1. IGZO (P2/m), vacancy–Al defect pair (v(O)–Al(Zn)), with its cations ordered, on the O site with 3 In + 1 Zn neighbours at a mean 2.12 Å, net spin 1 μB at charge +2 and 0 μB at charge +1, in a metastable form at charge +1: DD-r2SCAN (remark: one charge is never the lowest (negative U); the pair isn't bound at some charges) offset ΔQ of the potential energy curve minima for charge states +2 and +1 3.54 amu^½ Å, maximum displacement of any atom between the q = +2 and q = +1 geometries 0.19 Å
2. diamond cubic Si (Fd-3m), interstitial N, charge 0, spin 1/2, about Cs symmetry, nucleus: Si with 4 Si at 2.33 to 2.36 Å, 3.72 Å from the atom with the most spin, mean of 2 alike: PBEsol on HSE06 geometries (remark: the isotropic part lacks core polarization) isotropic hyperfine constant a(²⁹Si) -16.6 MHz, b(²⁹Si) (A∥ = a + 2b) -3.03 MHz
3. Sr₂Nb₅O₉ (P4/mmm), r2SCAN structure: r2SCAN vF (Fermi-surface average) 5.82 ×10⁵ m/s
4. H-terminated 4H-SiC(0001) (one H per surface Si atom), reaction Si-H* + SiMe3(NMe2) → Si-NMe2* + SiHMe3 (SiMe3(NMe2) = (dimethylamino)trimethylsilane), 0.98 nm² cell: r2SCAN+rVV10 (remark: this method missed its lab check on barriers; on the hexagonally stacked one of this polytype's two terraces) activation energy Ea referenced to the adsorbed state 3.38 eV, transition-state energy relative to the separated reactants 2.97 eV
5. surface reaction cyclo[CCHCH(O)CHCHCH](ads) → cyclo[CCCH(O)CHCHCH](ads) + H(ads) on Ir(211): optB88-vdW//rev-vdW-DF2 (remark: the same calculation in rev-vdW-DF2 missed its lab check) activation energy from the adsorbed reactant 0.62 eV
6. SiCl4 adsorbed on bare Cu(111), coverage 1.14 per nm², reacted: split into SiCl3 (on Cu) and Cl (on Cu), 1 Si-Cl bond opened: r2SCAN+rVV10 (remark: this method missed its lab check; other products may be lower) E_ads for reactive adsorption from the gas phase (negative if exothermic) -1.48 eV
7. wurtzite gallium nitride (P6₃mc), Na incorporated on the Ga sublattice (Na(Ga)), charge +1, spin 3/2, about C3v symmetry, nucleus: Ga with 4 N at 1.91 to 1.96 Å, 3.35 Å from the atom with the most spin, mean of 3 alike: PBEsol on HSE06 geometries (remark: the isotropic part lacks core polarization) A_iso(⁶⁹Ga) -16.2 MHz, axial hyperfine coupling constant b of ⁶⁹Ga (with A∥ = a + 2b) 0.63 MHz
8. non-crystalline In–Ga–Zn oxide with [In]:[Ga]:[Zn] = 2:1:2, Ga atom (bonded to 4 O; to 5 O without the defect; 2.14 Å from the defect) at an O vacancy (charge +2; the missing O was bonded to 1 Ga and 3 Zn; nearest metals Ga at 2.1 Å, Zn at 2.2 Å, Zn at 2.3 Å, Zn at 2.7 Å and Zn at 3.2 Å): HSE06 on r2SCAN geometries (remark: such values missed their lab check; a learned potential made the glass; includes a lasting rearrangement of the glass) C_Q (e²qQ/h) of ⁷¹Ga -18.5 MHz
9. MoOF adsorbed on the Mo(111) surface: detailed balance with unit sticking on rev-vdW-DF2 (remark: this method missed its lab check on binding energies) lg(k_des/s⁻¹) at T = 200 °C -50.7, lg(k_des/s⁻¹) at T = 300 °C -38.6, lg(k_des/s⁻¹) at T = 400 °C -30.2
10. organosilicate glass (SiCOH) with one methyl group to each Si (modelled as Si22C22O33H66), reaction Si-CH3 + NH3 → Si-NH2 + CH4 of one molecule with one Si-CH3 bond, at one 1.84 Å bond picked as typical, with the attacked Si bonded to 3 O and 1 C, and the leaving C to 3 H and 1 Si at angles of 109°, 111° and 113° to the bond: PBE0-D3(BJ) on r2SCAN+rVV10 geometries (remark: the same calculation in r2SCAN+rVV10 missed its lab check on reaction energies; the glass is a bond-switching model) reaction energy (relative to the gas-phase molecule and pristine glass, by-product in the gas phase, negative if exothermic) -0.65 eV
11. bond scission of adsorbed RuF₅ that gives RuF₄* and F* on ruthenium (0001): optB88-vdW//rev-vdW-DF2 (remark: this method puts whole depositions too far uphill) surface reaction energy ΔE, each adsorbate in its own cell -0.43 eV
12. [Y(C₆H₅O₇)(H₂O)₅](aq), dodecahedral, singlet, ligand bound by 1 alcohol OH and 2 carboxyl O, protonated at coordinated alcohol O; ligand, in any protonation state: citrate: ωB97M-V/SMD//B3LYP-D4 with no outer waters HOMO energy -9.682 eV, lowest unoccupied molecular orbital (LUMO) energy (state may be diffuse) 0.474 eV, continuum solvation free energy ΔG_solv -469.1 kJ mol⁻¹, molecular dipole moment 36.19 D
13. polar orthorhombic (Pca21) Hf0.5Zr0.5O2 with Gd on 6.25% of the cation sites, Ga on 6.25% of the cation sites and compensating vacancies on 3.12% of the O sites, stress-free, one quasi-random Hf14Zr14Gd2Ga2O62 cell, single domain, axis 1 the long one and 3 along the polarization as counted from fluorite: r2SCAN (remark: not checked against measurements) piezoelectric strain coefficient d33 -2.5 pm/V, piezoelectric strain coefficient d31 -2.7 pm/V, piezoelectric strain coefficient d32 -2.0 pm/V, piezoelectric strain coefficient d15 -1.4 pm/V, piezoelectric strain coefficient d24 8.2 pm/V, effective piezoelectric coefficient d33,f of a clamped film along c -3.91 pm/V
14. hafnon (hafnium silicate), vacancy–F defect pair (v(O)–F(O)), in its lowest form at each charge: r2SCAN (remark: not checked against measurements) lowest principal value of the defect elastic dipole, q = +3, Fermi energy at the valence-band maximum (expansion positive) 1.9 eV, P2 (principal elastic dipole components ordered P1 ≤ P2 ≤ P3, positive = expansive), q = +3, EF = E_VBM 4.2 eV, elastic dipole tensor, max. principal value (q = +3, EF at VBM, > 0 for expansion) 15.4 eV
15. the reaction Al(CH3)2ClF* + TaF4* → Ta(CH3)F4* + Al(CH3)ClF* on Al-terminated Al3Ta(110): optB88-vdW//rev-vdW-DF2 (remark: the same calculation in rev-vdW-DF2 missed its lab check; the saddle is only one stage's, and another may be higher; the barrier may be too low, as DFT didn't follow the whole path; DFT didn't follow the whole path) activation energy Ea (reference: reactants adsorbed separately) 1.11 eV
16. bromine–xenon neutral-atom pair in isolation, lowest electronic state found, classical scattering by the repulsive part of the potential, by centre-of-mass energy: scalar-relativistic Hartree-Fock (remark: not checked against measurements) MTCS at 100 eV 5.69 Å², MTCS at 300 eV 3.43 Å², MTCS at 1000 eV 1.84 Å², MTCS at 3000 eV 0.956 Å²
17. pristine α-Al₂O₃(0001), Si atom (in I3Si; bonded to 3 I, and to O of the surface) of reacted SiI4 (split into I3Si (on Al and O) and I (on Al)), coverage 0.73 per nm²: HSE06 ΔSCF on r2SCAN+rVV10 geometries (remark: not checked against measurements; other products may be lower) Si 2p3/2 chemical shift referenced to the silicon atom bonded to 4 I in the free SiI₄ molecule -0.90 eV
18. N on O's site in amorphous In-Zn oxide (In:Zn = 1:5), charge 0, with N bonded to Zn at 1.94 Å, In at 2.15 Å, In at 2.17 Å: r2SCAN (remark: a learned potential made the glass) q_Bader of that N -1.11 e
19. bilayer of α-In2Se3-type In2S3 (fourfold side down) on α-In2Se3-type In2S3 (fourfold side up) in AcBbA BaAcB stacking, sites lettered from the bottom, anions in capitals: rev-vdW-DF2 (remark: not checked against measurements; a layer's own planes slip at some shifts, so it may keep its form only by symmetry) E_VBM − E_vac (top side) -7.187 eV, conduction band edge with respect to the vacuum level above the slab -6.279 eV
20. the gas-phase oxidative addition Pt(acac)2 + Si2H6 → Pt(SiH3)2(acac)2, acac: acetylacetonate: ωB97M-V//ωB97X-D3(BJ) (remark: this method missed its lab check on activation energies) Δ‡H at 298 K (singlet PES, referenced to separated reactants) 102.5 kJ mol⁻¹
21. (100) HfF₄ with one additional HfF₄ unit, reaction Hf* + 4 F* + 4 CH4(g) → Hf(CH3)4(g) + 4 HF(g) at the added Hf atom (originally bonded to 6 F), 1.52 nm² cell: HSE06-D3(BJ)//r2SCAN+rVV10 (remark: r2SCAN+rVV10 missed its lab check on which materials etch) ΔE_overall per atom removed 11.04 eV
22. the gas-phase dissociative ionization e⁻ + ZnEt(NiPr2) → ZnEt + NiPr2⁺ (rearranged) + 2 e⁻: B2GP-PLYP-D3(BJ)//ωB97X-D3(BJ) (remark: not checked against measurements) thermodynamic threshold (T = 0 K) 8.15 eV
23. clean (110) facet of W, reaction OctSH → C8H17S* + H* (by S-H scission; OctSH = 1-octanethiol), 1.48 nm² cell, gas at 10 Pa: transition-state theory on optB88-vdW//r2SCAN+rVV10 (remark: r2SCAN+rVV10 missed its lab check on sticking probabilities; crowded by its periodic images) log10 of the net rate per site in s⁻¹ at 150 °C, for this reaction in the absence of competing ones 4.3, log10 of the net rate per site in s⁻¹ at 250 °C, for this reaction in the absence of competing ones 4.3, log10 of the net rate per site in s⁻¹ at 350 °C, for this reaction in the absence of competing ones 4.2, log10 of the net rate per site in s⁻¹ at 450 °C, for this reaction in the absence of competing ones 4.2
24. ordered Hf₀.₅Zr₀.₅O₂ (Pc), Ti incorporated on the Hf sublattice (Ti(Hf)), polar orthorhombic phase, Hf and Zr in alternate (001) planes, charge -2, spin 1, about C1 symmetry, nucleus: Ti with 7 O at 2.15 to 2.41 Å, part of the defect and with the most spin: DD-PBE0 on HSE06 geometries (remark: transition-metal guests' couplings missed their lab check; the orbital term is left out, and may be large) dipolar hyperfine constant T for ⁴⁷Ti (A∥ = a_iso + 2T) -1.90 MHz